[r2SCAN+rVV10] fcc Ag (100) on a tetragonal Ca4Sb2O (001) substrate (remark: this method failed a lab check: work of separation): ideal work of separation = 1.07 J m-2
[r2SCAN+rVV10] rhombohedral CdCl2 (0001) on a phase III KNO3 (11-20) substrate: ideal work of separation = 0.149 J m-2, minimum atom–atom distance between film and substrate = 3.01 Å, potential step due to the interface dipole = -0.0660 eV
[r2SCAN+rVV10] wolframite NiWO4 (010) on a hexagonal BeO (11-20) substrate: ideal work of separation = 1.59 J m-2, minimum atom–atom distance between film and substrate = 1.76 Å, potential step due to the interface dipole = -0.795 eV
[r2SCAN+rVV10] tetragonal SrTiN2 (001) on an orthorhombic Sb2Se3 (100) substrate: ideal work of separation = 0.397 J m-2, minimum atom–atom distance between film and substrate = 3.18 Å, potential step due to the interface dipole = -1.22 eV
[r2SCAN+rVV10] bcc Ta (100) on a triclinic HfZrO4 (001) [baddeleyite (001)] substrate (remark: this method failed a lab check: work of separation): ideal work of separation = 2.47 J m-2
[r2SCAN+rVV10] trigonal SnSe2 (0001) on an orthorhombic SiSe2 (100) substrate: ideal work of separation = 0.126 J m-2, minimum atom–atom distance between film and substrate = 3.60 Å, potential step due to the interface dipole = 0.106 eV
[r2SCAN+rVV10] Sn (100)/Ti-terminated Ti2AlN (0001) stack: ideal work of separation = 3.44 J m-2, adhesion work (no more than twice the surface energy of the metal) = 1.19 J m-2, equilibrium wetting angle θ_eq = 0 degrees, film–substrate separation = 2.28 Å
[r2SCAN+rVV10] orthorhombic MoP2 (010) on a tetragonal Cr5B3 (101) substrate, lattice match 3: ideal work of separation = 3.34 J m-2, minimum atom–atom distance between film and substrate = 1.84 Å, contact potential difference V_CPD = 0.0650 eV
[r2SCAN+rVV10] orthorhombic ScAlN2 (110) [wurtzite (10-10)] on an orthorhombic Ca3SiO (100) substrate: ideal work of separation = 1.67 J m-2, minimum atom–atom distance between film and substrate = 2.38 Å, potential step due to the interface dipole = 0.240 eV
[r2SCAN+rVV10] W (110)/Al-terminated V2AlC (0001) stack: ideal work of separation = 4.33 J m-2, adhesion work (no more than twice the surface energy of the metal) = 4.33 J m-2, equilibrium wetting angle θ_eq = 83.9 degrees, film–substrate separation = 2.21 Å
[r2SCAN+rVV10] R-3m Sr2NBr(10-14) on Pnma LaAsTe(001): ideal work of separation = 0.963 J m-2, minimum atom–atom distance between film and substrate = 2.28 Å, potential step due to the interface dipole = -1.28 eV
[r2SCAN+rVV10] rhombohedral CaCO3 (10-14) on an orthorhombic SrCO3 (100) substrate: ideal work of separation = 0.884 J m-2, minimum atom–atom distance between film and substrate = 2.38 Å, potential step due to the interface dipole = 0.204 eV
[r2SCAN+rVV10] cubic RbH (100) on a cubic BaSnO3 (100) substrate: ideal work of separation = 2.14 J m-2, minimum atom–atom distance between film and substrate = 1.91 Å, potential step due to the interface dipole = -2.93 eV
[r2SCAN+rVV10] hexagonal Ti (10-11) on a cubic ScPd3 (100) substrate, lattice match 3: ideal work of separation = 4.87 J m-2, minimum atom–atom distance between film and substrate = 2.48 Å, contact potential difference V_CPD = -0.799 eV
[r2SCAN+rVV10] hexagonal Re (10-11) on a columbite MgNb2O6 (100) substrate (remark: this method failed a lab check: work of separation): ideal work of separation = 1.96 J m-2
[r2SCAN+rVV10] rhombohedral RbNdSe2 (10-14) on a cubic Ge (100) substrate: ideal work of separation = 0.782 J m-2, minimum atom–atom distance between film and substrate = 2.54 Å, potential step due to the interface dipole = -1.28 eV